Computed values

| crystal | space group | system | functional | result |
|---|---|---|---|---|
| Ca3LaRh4Sn8 | Cm | at 2 GPa | PET-MAD-S 1.6 (machine-learned potential) | mean atomic volume 22 Å3/atom |
| C31H19N3 | Cc | - | CAM-B3LYP | computed E_g 6.0 eV |
| Ag6PNbS8 | P-4m2 | - | MACE-MPA-0 (machine-learned potential) | E_f -0.3 eV/atom |
| Ag2MgSiTe4 | I-4 | - | PET-OMat-S (machine-learned potential) | mean atomic volume 32 Å3/atom |
| Ca5Bi2O2 | P4/mmm | - | DFT (r2SCAN) | mean atomic volume 24 Å3/atom |
| K5PtAgO2 | P4/mmm | - | DFT (PBEsol) | E_f -0.6 eV/atom |
| CoNi12Ag3 | P4/mmm | - | DFT (PBEsol) | lowest q = 0 optical phonon frequency ν_opt (minus sign if imaginary) 73.76 cm⁻¹ |
| Hf6PtAl2 | P-62m | +0.8% uniaxial strain along [1-100] | DFT (r2SCAN) | DOS within ~0.2 eV of E_F 0.734 states/eV per atom; total energy per atom referenced to zero strain 0.662 meV per atom; uniaxial stress σ (positive in tension) 1.318 GPa |
| Pb2TiO4 | I4/mmm | at 3 GPa | DFT (r2SCAN) | mean atomic volume 14 Å3/atom |
| HfAuZn4 | P6/mmm | - | MACE-MPA-0 (machine-learned potential) | lowest q = 0 optical phonon frequency ν_opt (minus sign if imaginary) 62.67 cm⁻¹ |
| Ba4Zr3TiO12 | P4/mmm | at 2 GPa | DFT (PBEsol) | electron band mass 0.69 m0 |
| Pt3Co2 | Cmmm | - | AM05 | net spin moment 1.0 μ_B/atom |